Computed values

Calculations on AuScY$_2$ (100) [Imm2] (t$_{film}$ = 7.1 Å) with HSE06 yield a computed band-gap energy of 0.0 eV.
Calculations on a $\mathrm{N_{Cl}}^{×}$ center in CuH$_3$NCl [I2$_1$3] (pure-element reservoirs, 48-atom supercell) with PBEsol yield an energy of formation of 5.4 eV.